{"compound": "C14H20O6", "space_group": "#2", "method": "r2SCAN+rVV10", "bulk modulus [GPa]": 12}
{"compound": "La2Ta2O7F2", "space_group": "#12", "method": "DFT (r2SCAN)", "bulk modulus [GPa]": 132}
{"compound": "ScRhPtCu", "space_group": "#47", "method": "DFT (r2SCAN)", "bulk modulus [GPa]": 181}
{"compound": "L12 Pt3In", "space_group": "#221", "method": "DFT (r2SCAN)", "bulk modulus [GPa]": 220}
{"compound": "Ba2GaAl3", "space_group": "#25", "method": "DFT (r2SCAN)", "bulk modulus [GPa]": 39}
{"compound": "Zr2Ni3CuGa2", "space_group": "#156", "method": "DFT (r2SCAN)", "bulk modulus [GPa]": 158}
{"compound": "CaVP2O7", "space_group": "#2", "method": "r2SCAN+U", "bulk modulus [GPa]": 81}
{"compound": "BaCa2In6O12", "space_group": "P-6", "method": "DFT (r2SCAN)", "bulk modulus [GPa]": 150}
{"compound": "C6H16F2N2O6SU", "space_group": "P-1", "method": "r2SCAN+rVV10", "bulk modulus [GPa]": 29}
{"compound": "Ti2Ni2IrPdAl2", "space_group": "#115", "method": "DFT (r2SCAN)", "bulk modulus [GPa]": 190}
{"compound": "CoMn3(PO4)4", "space_group": "#6", "method": "r2SCAN+U", "bulk modulus [GPa]": 54}
{"compound": "hexagonal Eu(OH)3", "method": "DFT (r2SCAN)", "bulk modulus [GPa]": 74}
{"compound": "ZnPt(CN)6", "space_group": "Fm-3m", "method": "DFT (r2SCAN)", "bulk modulus [GPa]": 58}
{"compound": "Ba3CaGe2O6", "space_group": "#164", "method": "DFT (r2SCAN)", "bulk modulus [GPa]": 74}
{"compound": "MgNiFe4O8", "space_group": "#12", "method": "r2SCAN+U", "bulk modulus [GPa]": 191}
{"compound": "C9H10N3O9Sm", "space_group": "#2", "method": "r2SCAN+rVV10", "bulk modulus [GPa]": 24}